First-principles data

gas-phase dissociative electron attachment e⁻ + SiH3(CH2tBu) → SiH2(CH2tBu)⁻ + H | ωB97M-V//ωB97X-D3(BJ) (remark: not checked against measurements) | thermodynamic threshold energy at 0 K 2.62 eV
dissociative attachment process e + NiCl(OH) → Cl + Ni(OH)⁻ in the gas phase | CCSD(T)//ωB97X-D3(BJ) (remark: not checked against measurements; a ground state's spin is unsure) | thermodynamic threshold energy at 0 K 3.20 eV
the gas-phase ion-pair formation e⁻ + HfEt(NMe2)2 → Hf(NMe2)2⁺ + C2H5⁻ + e⁻ | ωB97M-V//ωB97X-D3(BJ) (remark: not checked against measurements) | thermodynamic threshold energy at 0 K 8.77 eV
gas-phase dissociative ionization e⁻ + EtCpH → EtCp + H⁺ + 2 e⁻, parent molecule: 1-ethylcyclopentadiene | ωB97M-V//ωB97X-D3(BJ) | thermodynamic threshold energy at 0 K 16.84 eV
reaction AlH2Cl(g) + e⁻ → AlH2⁺(g) + Cl(g) + 2e⁻ | B2GP-PLYP-D3(BJ)//ωB97X-D3(BJ) (remark: not checked against measurements) | thermodynamic threshold energy at 0 K 12.14 eV
the gas-phase ion-pair formation e⁻ + PtS2 → PtS⁺ + S⁻ + e⁻ | B2GP-PLYP-D3(BJ)//ωB97X-D3(BJ) (remark: not checked against measurements) | thermodynamic threshold energy at 0 K 10.71 eV
dissociative electron attachment to gas-phase SiF2BrI yielding F⁻ and SiFBrI | r²SCAN-D4//ωB97X-D3(BJ) (remark: not checked against measurements) | thermodynamic threshold energy at 0 K 3.07 eV
SiF3⁻ + NiPr2 channel of dissociative attachment to SiF3(NiPr2) in the gas phase | ωB97M-V//ωB97X-D3(BJ) (remark: not checked against measurements) | thermodynamic threshold energy at 0 K 2.04 eV